Simulation summary

Formula  Symmetry  System  Method  Remark  Result
O vacancy near the a-Al₂O₃/monolayer-MoS₂ interface  -  4.4 Å from interface 1 in a-Al₂O₃, coordinated by 3 Al  HSE06+D3(BJ)  one site in one model; one charge is only metastable; includes a wider rearrangement of the stack; not converged with the cell's size; a lower structure may be missing; this method missed its lab check; includes rebonding  vertical level for charge +1 → +2 above the VBM of monolayer MoS₂ 0.24 eV; relaxation energy after the vertical transition from charge +1 to +2 2.62 eV; ΔQ (+2/+1) 7.3 amu^½ Å
NaCl  Fm3̄m  under uniaxial tension along [100], all other stress components relaxed  r²SCAN  past the first instability in r2SCAN  lowest normal-mode frequency of a small supercell at tensile strain ε = 10.6% (centre-of-mass translations omitted, negative for an unstable mode) -0.74 THz; lowest normal-mode frequency of a small supercell at tensile strain ε = 11.2% (centre-of-mass translations omitted, negative for an unstable mode) -1.04 THz; lowest normal-mode frequency of a small supercell at tensile strain ε = 11.9% (centre-of-mass translations omitted, negative for an unstable mode) -1.30 THz
the reaction CH2CHCCH* → CHCHCCH* + H* on Mo/Si-terminated tetragonal MoSi2(110)  -  -  harmonic transition-state theory on RPBE//rev-vdW-DF2  -  log10 k_fwd (s⁻¹) at 200 °C 7.9; log10 k_fwd (s⁻¹) at 300 °C 8.9; log10 k_fwd (s⁻¹) at 400 °C 9.6; base-10 logarithm of the per-site reverse rate constant in s⁻¹ at 300 °C and unit coverages 9.3; log10 of the fraction of gas-phase collisions with the surface that lead to reaction at 300 °C 0.0
an O vacancy with added N near the interface of amorphous Al2O3 on amorphous InGaZn4O7  -  6.4 Å into the amorphous InGaZn4O7 from interface 1  TASK  one site in one model; the glass itself may hold the carrier; the passivant doesn't stay bonded at the defect; a nearby site is lower; a lower state of another sort isn't counted; includes a wider rearrangement of the stack; the same calculation in HSE06 missed its lab check  E_t − E_v (+5/+3), a-InGaZn₄O₇ 0.19 eV; E_t − E_v (+5/+2), a-InGaZn₄O₇ 0.35 eV